{"compound": "CsCdInTe3", "space_group": "C2/c", "method": "r2SCAN+rVV10", "mean Bader basin volume (Cs) [Å³]": 42.0, "mean Bader basin volume (Cd) [Å³]": 24.1, "mean Bader basin volume (In) [Å³]": 24.4, "mean Bader basin volume (Te) [Å³]": 49.7}
{"compound": "La₂Pd₂Se", "space_group": "R-3m, #166", "method": "r2SCAN+rVV10", "mean Bader charge (La) [e]": 1.65, "mean Bader charge (Pd) [e]": -0.97, "mean Bader charge (Se) [e]": -1.36}